Al₄GaAsSb₄ (space group R3m) by DFT-PBEsol → second-order elastic constant C44 26.30 GPa, isotropic Poisson ratio (VRH) 0.276, H_V (empirical estimate) 4.378 GPa, aggregate compressional wave velocity V_P 4.615 km s⁻¹, transverse elastic wave velocity in the polycrystal 2.566 km s⁻¹, Debye temperature derived from elastic moduli 280.6 K
rubidium vanadium oxide (RbVO₃) (space group Pbcm), (010)-oriented surface, slab thickness = 11.3 Å by DFT-HSE06 (remark: doubtful: the run may have ended in a false, metastable or unconverged electronic or spin state) → E_vac − E_CBM 2.74 eV
GaZn₂PN₄ (space group Pmn2₁) by r2SCAN+D3(BJ)-ATM → ε(0) 9.7
Al₂Cs₂P₂S (space group C2/m), (010)-oriented surface, slab thickness = 9.9 Å by r2SCAN+SOC → surface energy 0.45 J m⁻²